Simulation summary

Calculations on BaLuTe2H (P4/mmm) (constrained to the BaLuTe2F lattice) with PET-MAD-S 1.6 (machine-learned potential) yield an elastic constant C44 of 19.93 GPa, a Poisson's ratio (Hill average) of 0.211, a longitudinal speed of sound in a polycrystal of 3.511 km/s, a transverse speed of sound in a polycrystal of 2.125 km/s and an elastic Debye temperature of 223.9 K.
Calculations on Li5HF4 (R-3m) with PET-MAD-S 1.6+D3(BJ) (machine-learned potential) yield an elastic constant C44 of 50.60 GPa, a Poisson's ratio (Hill average) of 0.177, a longitudinal speed of sound in a polycrystal of 7.667 km/s, a transverse speed of sound in a polycrystal of 4.802 km/s and an elastic Debye temperature of 794.8 K.
With EAM (force field), we obtain for FeCo3Pt3 (R3m) an elastic constant C44 of 53.37 GPa, a Poisson's ratio (Hill average) of 0.369, a longitudinal speed of sound in a polycrystal of 4.308 km/s, a transverse speed of sound in a polycrystal of 1.962 km/s and an elastic Debye temperature of 282.4 K.
Calculations on Nb2V3Fe (R-3m) with SevenNet-0 (machine-learned potential) yield an elastic constant C44 of 41.08 GPa, a Poisson's ratio (Hill average) of 0.396, a longitudinal speed of sound in a polycrystal of 5.726 km/s, a transverse speed of sound in a polycrystal of 2.378 km/s and an elastic Debye temperature of 327.9 K.
With SevenNet-0 (machine-learned potential), we obtain for La2AlGaO6 (R-3) an elastic constant C44 of 73.21 GPa, a Poisson's ratio (Hill average) of 0.300, a longitudinal speed of sound in a polycrystal of 6.336 km/s, a transverse speed of sound in a polycrystal of 3.387 km/s and an elastic Debye temperature of 496.7 K.
With SG4, we obtain for Cd3Hg3Se5Te (P3m1) an elastic constant C44 of 12.01 GPa, a Poisson's ratio (Hill average) of 0.372, a longitudinal speed of sound in a polycrystal of 3.136 km/s, a transverse speed of sound in a polycrystal of 1.417 km/s and an elastic Debye temperature of 153.8 K.
Calculations on H6NiO3F3 (R3m) with PET-OMat-S (machine-learned potential) yield an elastic constant C44 of 4.35 GPa, a Poisson's ratio (Hill average) of 0.383, a longitudinal speed of sound in a polycrystal of 4.543 km/s, a transverse speed of sound in a polycrystal of 1.980 km/s and an elastic Debye temperature of 323.0 K.
Calculations on V2PdSi2 (P4/mbm) with SevenNet-l3i5 (machine-learned potential) yield an elastic constant C44 of 119.4 GPa, a Poisson's ratio (Hill average) of 0.331, a longitudinal speed of sound in a polycrystal of 6.580 km/s, a transverse speed of sound in a polycrystal of 3.311 km/s and an elastic Debye temperature of 463.0 K.
Calculations on SrRu2S6 (P-31m) with PBEsol yield an elastic constant C44 of 64.56 GPa, a Poisson's ratio (Hill average) of 0.282, a longitudinal speed of sound in a polycrystal of 5.913 km/s, a transverse speed of sound in a polycrystal of 3.259 km/s and an elastic Debye temperature of 408.9 K.
With SevenNet-0 (machine-learned potential), we obtain for HgSbP (R3m) (remark: doubtful: it relaxed to a cell whose proportions differ from the given one's by over 8%) an elastic constant C44 of 1.93 GPa, a Poisson's ratio (Hill average) of 0.350, a longitudinal speed of sound in a polycrystal of 1.927 km/s, a transverse speed of sound in a polycrystal of 0.924 km/s and an elastic Debye temperature of 100.7 K.
Calculations on ScPt5As (P4/mmm) with PET-OMat-S (machine-learned potential) yield an elastic constant C44 of 64.40 GPa, a Poisson's ratio (Hill average) of 0.337, a longitudinal speed of sound in a polycrystal of 4.175 km/s, a transverse speed of sound in a polycrystal of 2.068 km/s and an elastic Debye temperature of 271.1 K.
Calculations on Mg5NiIn (P4/mmm) with MACE-MPA-0 (machine-learned potential) yield an elastic constant C44 of 27.04 GPa, a Poisson's ratio (Hill average) of 0.277, a longitudinal speed of sound in a polycrystal of 4.692 km/s, a transverse speed of sound in a polycrystal of 2.607 km/s and an elastic Debye temperature of 312.8 K.
Calculations on Co2Ag2Ni (I4mm) with EAM (force field) yield an elastic constant C44 of 68.87 GPa, a Poisson's ratio (Hill average) of 0.367, a longitudinal speed of sound in a polycrystal of 4.262 km/s, a transverse speed of sound in a polycrystal of 1.950 km/s and an elastic Debye temperature of 273.5 K.
Calculations on Ti3Pt4Bi4 (I-42m) with PET-OMAD-S (machine-learned potential) yield an elastic constant C44 of 39.97 GPa, a Poisson's ratio (Hill average) of 0.356, a longitudinal speed of sound in a polycrystal of 3.647 km/s, a transverse speed of sound in a polycrystal of 1.722 km/s and an elastic Debye temperature of 204.3 K.
With PET-OMat-S (machine-learned potential), we obtain for CaAl2As2 (P63/mmc) (constrained to the CaTl2As2 lattice) an elastic constant C44 of 20.02 GPa, a Poisson's ratio (Hill average) of 0.074, a longitudinal speed of sound in a polycrystal of 4.268 km/s, a transverse speed of sound in a polycrystal of 2.894 km/s and an elastic Debye temperature of 304.1 K.
Calculations on CuGeSbSe (R3m) with MACE-MPA-0 (machine-learned potential) yield an elastic constant C44 of 15.71 GPa, a Poisson's ratio (Hill average) of 0.324, a longitudinal speed of sound in a polycrystal of 3.685 km/s, a transverse speed of sound in a polycrystal of 1.881 km/s and an elastic Debye temperature of 213.8 K.
With SevenNet-0 (machine-learned potential), we obtain for TaCoGe2 (P4/nmm) (constrained to the HfCoGe2 lattice) an elastic constant C44 of 60.05 GPa, a Poisson's ratio (Hill average) of 0.363, a longitudinal speed of sound in a polycrystal of 4.455 km/s, a transverse speed of sound in a polycrystal of 2.068 km/s and an elastic Debye temperature of 277.0 K.
Calculations on NbCr3C4 (Pm-3m) with PBEsol yield an elastic constant C44 of 107.5 GPa, a largest spin moment on one atom of 1.303 μB, a magnetocrystalline anisotropy (positive for an easy axis) of 0.000 meV/atom, a magnetocrystalline anisotropy per volume (positive for an easy axis) of 0.000 MJ/m³, an orbital moment of the most magnetic element of -0.016 μB and a Poisson's ratio (Hill average) of 0.257.
With MEAM (force field), we obtain for MnFe6Co (P4/mmm) an elastic constant C44 of 124.1 GPa, a Poisson's ratio (Hill average) of 0.306, a longitudinal speed of sound in a polycrystal of 5.987 km/s, a transverse speed of sound in a polycrystal of 3.164 km/s and an elastic Debye temperature of 463.5 K.
Calculations on Mn23B6 (Fm-3m) (under 1.5 GPa pressure) with PBEsol (remark: doubtful) yield an elastic constant C44 of 158.5 GPa, a largest spin moment on one atom of 2.171 μB, a Poisson's ratio (Hill average) of 0.286, a longitudinal speed of sound in a polycrystal of 7.603 km/s, a transverse speed of sound in a polycrystal of 4.164 km/s and an elastic Debye temperature of 652.9 K.
With PET-OMat-S (machine-learned potential), we obtain for Ta4Mn3 (I4/mmm) an elastic constant C44 of 90.18 GPa, a Poisson's ratio (Hill average) of 0.303, a longitudinal speed of sound in a polycrystal of 5.060 km/s, a transverse speed of sound in a polycrystal of 2.689 km/s and an elastic Debye temperature of 363.4 K.
With N12, we obtain for Hg4S3Se (P-4m2) an elastic constant C44 of 24.42 GPa, a Poisson's ratio (Hill average) of 0.360, a longitudinal speed of sound in a polycrystal of 3.135 km/s, a transverse speed of sound in a polycrystal of 1.465 km/s and an elastic Debye temperature of 164.3 K.
Calculations on Mg4MnPd5 (P4/mmm) with SevenNet-l3i5 (machine-learned potential) (remark: not the ground state) yield an elastic constant C44 of 40.74 GPa, a Poisson's ratio (Hill average) of 0.391, a longitudinal speed of sound in a polycrystal of 4.705 km/s, a transverse speed of sound in a polycrystal of 1.992 km/s and an elastic Debye temperature of 266.2 K.
With MACE-MPA-0 (machine-learned potential), we obtain for diindium selenide (P-3m1) an elastic constant C44 of 21.84 GPa, a Poisson's ratio (Hill average) of 0.243, a longitudinal speed of sound in a polycrystal of 2.559 km/s, a transverse speed of sound in a polycrystal of 1.492 km/s and an elastic Debye temperature of 161.1 K.